We ran r2SCAN ΔSCF on r2SCAN+rVV10 geometries on a C atom (in C5H13AlO; bonded to 3 H and C; one of 2 alike) of reacted AlMe2(OiPr) (inserted into a surface Si-Si bond) on H-terminated Si(100)-(2×1) (one H per dimer atom) (0.85 nm⁻² coverage) (remark: not checked against measurements; other products may be lower) and found that its C 1s XPS chemical shift vs. C bonded to 3 H and one C in gaseous Me2Al(OiPr) is -0.37 eV, its initial-state part of the C 1s shift (relative to C bonded to 3 H and C in gaseous AlMe2(OiPr)) is 1.04 eV and its final-state (screening) part of the C 1s shift (relative to C bonded to 3 H and C in gaseous AlMe2(OiPr)) is -1.41 eV.